Calculated properties

Within r2SCAN, an ordered alloy with Zn on 1 of 8 Al sites in AlN [P63mc] (wurtzite structure, neutral Al7ZnN8 cell of symmetry P3m1, in tension along [0001], other stresses relaxed) is found to have a strain energy (at 15% tensile strain) of 225.9 meV/atom, a strain energy (at 15.6% tensile strain) of 242.0 meV/atom and a strain energy (at 15.9% tensile strain) of 249.9 meV/atom.
elemental silicon [Fd-3m] (biaxial tension, ε_xx = ε_yy, σ_zz = 0, z ⊥ (110)) was studied in r2SCAN, where its strain energy (at 12% biaxial strain) equals 326.8 meV/atom, its strain energy (at 14% biaxial strain) equals 424.5 meV/atom, its strain energy (at 16% biaxial strain) equals 527.7 meV/atom, its strain energy (at 18% biaxial strain) equals 634.1 meV/atom, its strain energy (at 20% biaxial strain) equals 741.5 meV/atom and its strain energy (at 22% biaxial strain) equals 848.1 meV/atom.